| Formula | System | Functional | Distance from the B centre to the nearest ligand C atom [Å] | Longest B(center)–C(ligand) distance [Å] | min ∠C-B-C [degrees] | Largest ∠C–B–C [degrees] |
|---|---|---|---|---|---|---|
| gaseous BMe2(CH2Ph)⁺ | doublet, cation of: (benzyl)dimethylborane | ωB97X-D3(BJ) | 1.554 | 1.671 | 115 | 125 |